DFT results

We ran DFT (r2SCAN) on Mg2AgAu (P4/mmm, no. 123) and found that its shortest Mg–Au distance is 2.82 Å and its shortest Mg–Ag distance is 2.87 Å.

When Sr6AuZn2 (C2/m, no. 12) is calculated with DFT (r2SCAN), the nearest-neighbour Zn–Zn distance is 2.37 Å, the shortest Sr–Au distance is 3.20 Å and the shortest Sr–Zn distance is 3.23 Å.

We ran DFT (r2SCAN) on Na3Cr3SnS8 (R-3m, no. 166) and found that its shortest Cr–S distance is 2.44 Å, its shortest Sn–S distance is 2.55 Å and its shortest Na–S distance is 2.86 Å.

We ran DFT (r2SCAN) on Al5P3Se3 (Pmm2, no. 25) and found that its shortest Al–Se distance is 2.32 Å and its shortest Al–P distance is 2.36 Å.

We ran DFT (r2SCAN) on Zr4Fe7Si6 (Im-3m, no. 229) and found that its shortest Fe–Si distance is 2.40 Å and its shortest Zr–Fe distance is 2.77 Å.

We ran DFT (r2SCAN) on CaCo4B4 (P4_2/n, no. 86) and found that its nearest-neighbour B–B distance is 1.77 Å, its shortest Co–B distance is 1.96 Å and its shortest Ca–B distance is 2.71 Å.

When ZrV2Al5 (I4/mmm, no. 139) is calculated with DFT (r2SCAN), the shortest V–Al distance is 2.68 Å and the shortest Zr–Al distance is 2.78 Å.

When SrMg2Cd4 (I4/mmm, no. 139) is calculated with DFT (r2SCAN), the nearest-neighbour Cd–Cd distance is 2.89 Å, the nearest-neighbour Mg–Mg distance is 2.94 Å and the shortest Sr–Cd distance is 3.29 Å.